{"formula": "orthorhombic AlAuZnCa", "sg": "No. 36", "xc": "rev-vdW-DF2", "remark": "doubtful: it includes the strain energy of another functional's geometry", "formation energy [eV/atom]": -0.54}